formula  case  theory  remark  result
vacuum-separated ZrO2 (001) slab containing 6 cation layers and constructed from the monoclinic structure (space group P21/c)  with 2 NH3 taken up on each face per 27 Å² cell  r2SCAN+rVV10  not checked against measurements  surface energy σ (mean of both faces, relative to the crystal and free NH3 at 0 K) 0.42 J m⁻²; E_form from bulk monoclinic P21/c and free molecular NH3 at 0 K 116.8 meV per cation; adsorption energy per NH3 relative to the bare film (negative if favorable) -1.179 eV
a free-standing (11-20) film of 3 cation layers cut from wurtzite (P63mc) GaN  bare  one-shot HSE06 on r2SCAN+rVV10 orbitals and geometries  not checked against measurements  surface energy σ (mean of both faces) 1.97 J m⁻²; relative energy (bulk P63mc wurtzite taken as zero) 1172.1 meV per cation